* Al2C3Ta5 (space group R-3m), germanium incorporated on the aluminum sublattice (Ge_Al), 25% Ge: DFT (PBE) a 3.117 angstrom, unit-cell edge length c 49.21 angstrom, average distance from the impurity site to the 12 nearest atoms 2.942 angstrom, ΔV/V (per-atom volumes) -0.218 %
* ReO3-type MoO3 (space group Pm-3m): DFT (PBEsol) a 3.790 angstrom, D_calc 4.390 g cm⁻³, mean nearest-neighbor separation 1.895 angstrom, mean separation ⟨d⟩ between molybdenum and its 6 closest neighbors 1.895 angstrom; vs lab value: MoO3 (Pnma): density = 4.696 g/cm³ (299 K)